- MgVN2 (space group R-3m), spin-restricted: DFT (PBEsol) volume per atom 9.0 Å³ per atom
- Cd6HgS3Te4 (space group R3m): PET-MAD-S 1.6 (machine-learned potential) volume per atom 30.8 Å³ per atom